optB88-vdW//rev-vdW-DF2 gives MoOCl2(ads) on Mo(111) (remark: the same calculation in rev-vdW-DF2 missed its lab check on binding energies) a ΔG of adsorption at 200 °C and a pressure of 10 Pa, harmonic adsorbate model of -4.95 eV, a ΔG of adsorption at 300 °C and a pressure of 10 Pa, harmonic adsorbate model of -4.65 eV and a ΔG of adsorption at 400 °C and a pressure of 10 Pa, harmonic adsorbate model of -4.35 eV. optB88-vdW//rev-vdW-DF2 gives SiF2 adsorbed on Si-terminated hexagonal MoSi2(10-11) (remark: the same calculation in rev-vdW-DF2 missed its lab check on binding energies) a ΔG of adsorption at 200 °C and a pressure of 10 Pa, harmonic adsorbate model of -0.81 eV, a ΔG of adsorption at 300 °C and a pressure of 10 Pa, harmonic adsorbate model of -0.55 eV and a ΔG of adsorption at 400 °C and a pressure of 10 Pa, harmonic adsorbate model of -0.30 eV. optB88-vdW//rev-vdW-DF2 gives the HI/TiSi(210) adsorption system (Si-terminated surface, crystal axes chosen so that b < c < a) (remark: the same calculation in rev-vdW-DF2 missed its lab check on binding energies) a ΔG of adsorption at 200 °C and a pressure of 10 Pa, harmonic adsorbate model of 0.39 eV, a ΔG of adsorption at 300 °C and a pressure of 10 Pa, harmonic adsorbate model of 0.61 eV and a ΔG of adsorption at 400 °C and a pressure of 10 Pa, harmonic adsorbate model of 0.83 eV. optB88-vdW//rev-vdW-DF2 predicts that BH3(ads) on Rh(111) (remark: the same calculation in rev-vdW-DF2 missed its lab check on binding energies) has a ΔG of adsorption at 200 °C and a pressure of 10 Pa, harmonic adsorbate model of -1.30 eV, a ΔG of adsorption at 300 °C and a pressure of 10 Pa, harmonic adsorbate model of -1.05 eV and a ΔG of adsorption at 400 °C and a pressure of 10 Pa, harmonic adsorbate model of -0.80 eV. rev-vdW-DF2 gives TaI4* on Si-terminated TaSi2(10-12) (remark: this method missed its lab check on binding energies) a ΔG of adsorption at 200 °C and a pressure of 10 Pa, harmonic adsorbate model of -2.36 eV, a ΔG of adsorption at 300 °C and a pressure of 10 Pa, harmonic adsorbate model of -2.07 eV and a ΔG of adsorption at 400 °C and a pressure of 10 Pa, harmonic adsorbate model of -1.78 eV. r2SCAN+rVV10//rev-vdW-DF2 gives CH3C(CH3)O* on Si-terminated C54-TiSi2(111) (remark: the same calculation in rev-vdW-DF2 missed its lab check on binding energies) a ΔG of adsorption at 200 °C and a pressure of 10 Pa, harmonic adsorbate model of 0.20 eV, a ΔG of adsorption at 300 °C and a pressure of 10 Pa, harmonic adsorbate model of 0.50 eV and a ΔG of adsorption at 400 °C and a pressure of 10 Pa, harmonic adsorbate model of 0.79 eV. r2SCAN+rVV10//rev-vdW-DF2 gives the aluminum amidinate Al(iPr-amd)Cl2 on the CoAl (110) surface terminated by aluminum and cobalt (iPr-amd: N,N'-diisopropylacetamidinate) (remark: the same calculation in rev-vdW-DF2 missed its lab check on binding energies; the program warned about an electronic state; the slab's lower magnetic state isn't used) a ΔG of adsorption at 200 °C and a pressure of 10 Pa, harmonic adsorbate model of -0.35 eV, a ΔG of adsorption at 300 °C and a pressure of 10 Pa, harmonic adsorbate model of -0.02 eV and a ΔG of adsorption at 400 °C and a pressure of 10 Pa, harmonic adsorbate model of 0.32 eV. optB88-vdW//rev-vdW-DF2 gives CH3CH2NHCH3 adsorbed on Ru(10-15) (remark: the same calculation in rev-vdW-DF2 missed its lab check on binding energies) a ΔG of adsorption at 200 °C and a pressure of 10 Pa, harmonic adsorbate model of -0.47 eV, a ΔG of adsorption at 300 °C and a pressure of 10 Pa, harmonic adsorbate model of -0.21 eV and a ΔG of adsorption at 400 °C and a pressure of 10 Pa, harmonic adsorbate model of 0.06 eV. optB88-vdW//rev-vdW-DF2 gives SiH4 adsorbed on Co(0001) (remark: the same calculation in rev-vdW-DF2 missed its lab check on binding energies; some starts fell apart, so it may be short-lived) a ΔG of adsorption at 200 °C and a pressure of 10 Pa, harmonic adsorbate model of -0.68 eV, a ΔG of adsorption at 300 °C and a pressure of 10 Pa, harmonic adsorbate model of -0.46 eV and a ΔG of adsorption at 400 °C and a pressure of 10 Pa, harmonic adsorbate model of -0.25 eV. rev-vdW-DF2 predicts that AlH2(Me-amd) adsorbed on Ni(111) (Me-amd: N,N'-dimethylacetamidinate) (remark: this method missed its lab check on binding energies; some starts fell apart, so it may be short-lived) has a ΔG of adsorption at 200 °C and a pressure of 10 Pa, harmonic adsorbate model of -0.57 eV, a ΔG of adsorption at 300 °C and a pressure of 10 Pa, harmonic adsorbate model of -0.25 eV and a ΔG of adsorption at 400 °C and a pressure of 10 Pa, harmonic adsorbate model of 0.07 eV. r2SCAN+rVV10//rev-vdW-DF2 predicts that Al(CH3)2Cl adsorbed on Al-terminated γ-TiAl(110) (remark: the same calculation in rev-vdW-DF2 missed its lab check on binding energies; the slab's lower magnetic state isn't used) has a ΔG of adsorption at 200 °C and a pressure of 10 Pa, harmonic adsorbate model of -0.11 eV, a ΔG of adsorption at 300 °C and a pressure of 10 Pa, harmonic adsorbate model of 0.17 eV and a ΔG of adsorption at 400 °C and a pressure of 10 Pa, harmonic adsorbate model of 0.45 eV. rev-vdW-DF2 predicts that Al(C2H5)3 adsorbate on the aluminum-terminated (001) face of θ-CuAl2 (remark: this method missed its lab check on binding energies) has a ΔG of adsorption at 200 °C and a pressure of 10 Pa, harmonic adsorbate model of 0.15 eV, a ΔG of adsorption at 300 °C and a pressure of 10 Pa, harmonic adsorbate model of 0.43 eV and a ΔG of adsorption at 400 °C and a pressure of 10 Pa, harmonic adsorbate model of 0.71 eV. rev-vdW-DF2 gives NO* on Al-terminated Al3Ti(110) (remark: this method missed its lab check on binding energies) a ΔG of adsorption at 200 °C and a pressure of 10 Pa, harmonic adsorbate model of -1.82 eV, a ΔG of adsorption at 300 °C and a pressure of 10 Pa, harmonic adsorbate model of -1.56 eV and a ΔG of adsorption at 400 °C and a pressure of 10 Pa, harmonic adsorbate model of -1.30 eV. optB88-vdW//rev-vdW-DF2 predicts that CH4 on Ni-terminated delta-Ni2Si(100) (axes b < a < c) (remark: the same calculation in rev-vdW-DF2 missed its lab check on binding energies) has a ΔG of adsorption at 200 °C and a pressure of 10 Pa, harmonic adsorbate model of 0.65 eV, a ΔG of adsorption at 300 °C and a pressure of 10 Pa, harmonic adsorbate model of 0.82 eV and a ΔG of adsorption at 400 °C and a pressure of 10 Pa, harmonic adsorbate model of 1.00 eV. rev-vdW-DF2 predicts that Cl* on Si-terminated Mo3Si(110) (* = surface-bound atom) (remark: this method missed its lab check on binding energies) has a ΔG of adsorption at 200 °C and a pressure of 10 Pa, harmonic adsorbate model of -2.36 eV, a ΔG of adsorption at 300 °C and a pressure of 10 Pa, harmonic adsorbate model of -2.16 eV and a ΔG of adsorption at 400 °C and a pressure of 10 Pa, harmonic adsorbate model of -1.95 eV. rev-vdW-DF2 gives O2(ads) on Ir(211) (remark: this method missed its lab check on binding energies) a ΔG of adsorption at 200 °C and a pressure of 10 Pa, harmonic adsorbate model of -1.35 eV, a ΔG of adsorption at 300 °C and a pressure of 10 Pa, harmonic adsorbate model of -1.11 eV and a ΔG of adsorption at 400 °C and a pressure of 10 Pa, harmonic adsorbate model of -0.86 eV. rev-vdW-DF2 gives C2H2 on the mixed nickel/silicon-terminated NiSi (111) surface (remark: this method missed its lab check on binding energies) a ΔG of adsorption at 200 °C and a pressure of 10 Pa, harmonic adsorbate model of -1.51 eV, a ΔG of adsorption at 300 °C and a pressure of 10 Pa, harmonic adsorbate model of -1.24 eV and a ΔG of adsorption at 400 °C and a pressure of 10 Pa, harmonic adsorbate model of -0.98 eV. rev-vdW-DF2 predicts that the Si(CH3)3(N(C(CH3)(NCH3))(CH3))–Cu(111) adsorption system (remark: this method missed its lab check on binding energies) has a ΔG of adsorption at 200 °C and a pressure of 10 Pa, harmonic adsorbate model of 0.54 eV, a ΔG of adsorption at 300 °C and a pressure of 10 Pa, harmonic adsorbate model of 0.85 eV and a ΔG of adsorption at 400 °C and a pressure of 10 Pa, harmonic adsorbate model of 1.15 eV. optB88-vdW//rev-vdW-DF2 gives SiH4(ads) on W(110) (remark: the same calculation in rev-vdW-DF2 missed its lab check on binding energies) a ΔG of adsorption at 200 °C and a pressure of 10 Pa, harmonic adsorbate model of -1.33 eV, a ΔG of adsorption at 300 °C and a pressure of 10 Pa, harmonic adsorbate model of -1.09 eV and a ΔG of adsorption at 400 °C and a pressure of 10 Pa, harmonic adsorbate model of -0.86 eV. r2SCAN+rVV10//rev-vdW-DF2 predicts that CoI2* on Si-terminated CoSi2(111) (remark: the same calculation in rev-vdW-DF2 missed its lab check on binding energies) has a ΔG of adsorption at 200 °C and a pressure of 10 Pa, harmonic adsorbate model of -2.11 eV, a ΔG of adsorption at 300 °C and a pressure of 10 Pa, harmonic adsorbate model of -1.83 eV and a ΔG of adsorption at 400 °C and a pressure of 10 Pa, harmonic adsorbate model of -1.56 eV. rev-vdW-DF2 predicts that Co(iPr-amd)2 adsorbed on Co/Si-terminated CoSi(100) (iPr-amd: N,N'-diisopropylacetamidinate) (remark: this method missed its lab check on binding energies; close to its periodic image, so may depend on the cell's size) has a ΔG of adsorption at 200 °C and a pressure of 10 Pa, harmonic adsorbate model of -2.48 eV, a ΔG of adsorption at 300 °C and a pressure of 10 Pa, harmonic adsorbate model of -2.09 eV and a ΔG of adsorption at 400 °C and a pressure of 10 Pa, harmonic adsorbate model of -1.71 eV. r2SCAN+rVV10//rev-vdW-DF2 predicts that SiCl3F* on Si-terminated NbSi2(10-12) (remark: the same calculation in rev-vdW-DF2 missed its lab check on binding energies) has a ΔG of adsorption at 200 °C and a pressure of 10 Pa, harmonic adsorbate model of 0.81 eV, a ΔG of adsorption at 300 °C and a pressure of 10 Pa, harmonic adsorbate model of 1.05 eV and a ΔG of adsorption at 400 °C and a pressure of 10 Pa, harmonic adsorbate model of 1.29 eV. r2SCAN+rVV10//rev-vdW-DF2 predicts that Al(CH3)I2 on the mixed aluminum/scandium-terminated Al3Sc (111) surface (remark: the same calculation in rev-vdW-DF2 missed its lab check on binding energies) has a ΔG of adsorption at 200 °C and a pressure of 10 Pa, harmonic adsorbate model of -0.91 eV, a ΔG of adsorption at 300 °C and a pressure of 10 Pa, harmonic adsorbate model of -0.64 eV and a ΔG of adsorption at 400 °C and a pressure of 10 Pa, harmonic adsorbate model of -0.38 eV. r2SCAN+rVV10//rev-vdW-DF2 gives CO* on Si-terminated IrSi(011) (setting with b < a < c) (remark: the same calculation in rev-vdW-DF2 missed its lab check on binding energies) a ΔG of adsorption at 200 °C and a pressure of 10 Pa, harmonic adsorbate model of -0.42 eV, a ΔG of adsorption at 300 °C and a pressure of 10 Pa, harmonic adsorbate model of -0.18 eV and a ΔG of adsorption at 400 °C and a pressure of 10 Pa, harmonic adsorbate model of 0.05 eV. RPBE//rev-vdW-DF2 gives AlH(N(CH3)2)2 on the Al/Rh-terminated RhAl(110) surface (remark: the same calculation in rev-vdW-DF2 missed its lab check on binding energies) a ΔG of adsorption at 200 °C and a pressure of 10 Pa, harmonic adsorbate model of -0.32 eV, a ΔG of adsorption at 300 °C and a pressure of 10 Pa, harmonic adsorbate model of -0.01 eV and a ΔG of adsorption at 400 °C and a pressure of 10 Pa, harmonic adsorbate model of 0.29 eV. RPBE//rev-vdW-DF2 gives AlH(CH3)F adsorbed on Al-terminated Al3Ta(110) (remark: the same calculation in rev-vdW-DF2 missed its lab check on binding energies) a ΔG of adsorption at 200 °C and a pressure of 10 Pa, harmonic adsorbate model of -0.07 eV, a ΔG of adsorption at 300 °C and a pressure of 10 Pa, harmonic adsorbate model of 0.21 eV and a ΔG of adsorption at 400 °C and a pressure of 10 Pa, harmonic adsorbate model of 0.48 eV. rev-vdW-DF2 predicts that SiF4 adsorbed at the Si-terminated (011) face of MnP-structured RhSi, with axes b < a < c (remark: this method missed its lab check on binding energies) has a ΔG of adsorption at 200 °C and a pressure of 10 Pa, harmonic adsorbate model of 0.84 eV, a ΔG of adsorption at 300 °C and a pressure of 10 Pa, harmonic adsorbate model of 1.05 eV and a ΔG of adsorption at 400 °C and a pressure of 10 Pa, harmonic adsorbate model of 1.25 eV. rev-vdW-DF2 gives CH3CHCH2* on Si-terminated PtSi(011) (setting with b < a < c) (remark: this method missed its lab check on binding energies) a ΔG of adsorption at 200 °C and a pressure of 10 Pa, harmonic adsorbate model of -0.36 eV, a ΔG of adsorption at 300 °C and a pressure of 10 Pa, harmonic adsorbate model of -0.08 eV and a ΔG of adsorption at 400 °C and a pressure of 10 Pa, harmonic adsorbate model of 0.19 eV. r2SCAN+rVV10//rev-vdW-DF2 predicts that CH3Cl adsorbed on Ru/Si-terminated CsCl-type RuSi(110) (remark: the same calculation in rev-vdW-DF2 missed its lab check on binding energies) has a ΔG of adsorption at 200 °C and a pressure of 10 Pa, harmonic adsorbate model of 0.52 eV, a ΔG of adsorption at 300 °C and a pressure of 10 Pa, harmonic adsorbate model of 0.74 eV and a ΔG of adsorption at 400 °C and a pressure of 10 Pa, harmonic adsorbate model of 0.95 eV. optB88-vdW//rev-vdW-DF2 gives CH2NH on the mixed silicon/titanium-terminated Ti5Si3 (0001) surface (remark: the same calculation in rev-vdW-DF2 missed its lab check on binding energies; the program warned about an electronic state) a ΔG of adsorption at 200 °C and a pressure of 10 Pa, harmonic adsorbate model of -1.43 eV, a ΔG of adsorption at 300 °C and a pressure of 10 Pa, harmonic adsorbate model of -1.15 eV and a ΔG of adsorption at 400 °C and a pressure of 10 Pa, harmonic adsorbate model of -0.88 eV. rev-vdW-DF2 predicts that TaI4 on N-terminated ε-TaN(10-11) (remark: this method missed its lab check on binding energies; some starts fell apart, so it may be short-lived) has a ΔG of adsorption at 200 °C and a pressure of 10 Pa, harmonic adsorbate model of -4.00 eV, a ΔG of adsorption at 300 °C and a pressure of 10 Pa, harmonic adsorbate model of -3.71 eV and a ΔG of adsorption at 400 °C and a pressure of 10 Pa, harmonic adsorbate model of -3.42 eV. rev-vdW-DF2 predicts that AlHI2 on the mixed aluminum/nickel-terminated NiAl (110) surface (remark: this method missed its lab check on binding energies) has a ΔG of adsorption at 200 °C and a pressure of 10 Pa, harmonic adsorbate model of -0.83 eV, a ΔG of adsorption at 300 °C and a pressure of 10 Pa, harmonic adsorbate model of -0.56 eV and a ΔG of adsorption at 400 °C and a pressure of 10 Pa, harmonic adsorbate model of -0.29 eV.